HSE06 with spin–orbit coupling predicts that holes in stannite Cu2CdSiTe4 (I-42m) has a maximum power factor divided by relaxation time at 300 K of 5.1 ×10¹⁰ W/(m K² s), a maximum power factor divided by relaxation time at 600 K of 17 ×10¹⁰ W/(m K² s) and a maximum power factor divided by relaxation time at 900 K of 36 ×10¹⁰ W/(m K² s). HSE06 with spin–orbit coupling gives conduction electrons in CdCu2GeTe3Se (Cm) a maximum power factor divided by relaxation time at 300 K of 3.0 ×10¹⁰ W/(m K² s), a maximum power factor divided by relaxation time at 600 K of 10 ×10¹⁰ W/(m K² s) and a maximum power factor divided by relaxation time at 900 K of 19 ×10¹⁰ W/(m K² s).